DFT results

We ran r²SCAN (our DFT code, on a learned potential's structure) on a Σ7(123) grain boundary in Ir and found that its grain boundary specific resistivity is 0.6907 fΩ m². When the insertion of GaH into H3Ge-Cl is calculated with ωB97M-V (Psi4), the complex binding energy is 20.88 kJ/mol, the ΔE‡_ins is 42.31 kJ/mol and the ΔE of reaction is -143.48 kJ/mol. When the Sb_Si defect at film site 13 of Si/a-Ti0.50Si0.50 interface sample 8 (coordination environment: 6 Ti, 1 Si) is calculated with a tunnelling model on r²SCAN (VASP, relaxed), the log₁₀[ρ_c/(Ω cm²)] is -9.19. When Sb for Si in plane 4 (site 1, with 4 Si as neighbours) at a contact of amorphous Pt0.50Si0.50 on Si, sample 1 is calculated with HSE06 + spin-orbit coupling, the E_seg relative to the bulk is -0.734 eV and the change in electron Schottky barrier height is -1.20 eV. When the C-doped Mo Σ5(310) grain boundary (interstitial site 1, 2× cell) is calculated with DFT (r2SCAN), the segregation energy per defect is -2.54 eV, the boundary energy γ is 0.543 J/m², the excess volume is 0.351 angstrom and the grain boundary specific resistivity is 1.007 fΩ m². When the Si jump along O-Si⁴⁺-O around site 3 (Si-O-Si bond angles of 124° and 162°) in Si(001)/SiO2 interface model A strained by -5.0% is calculated with PET-MAD (a learned potential), the formation energy (reference: atom in c-Si) is 4.31 eV and the ΔE of the hop is 0.500 eV. We ran PET-MAD (a learned potential, unrelaxed) on S for Si in the film (site 1, with 3 Ge and 2 Si as neighbours) at a contact of amorphous Ti0.50(Si,Ge)0.50 on Si0.5Ge0.5, sample 15 and found that its E_seg relative to the bulk is -1.12 eV. We ran PET-MAD (a learned potential) on the vacancy-containing Σ3(111) Mo grain boundary (large-volume atomic site vacant) and found that its segregation energy per defect is -2.64 eV, its boundary energy γ is 1.81 J/m² and its excess volume is 0.201 angstrom.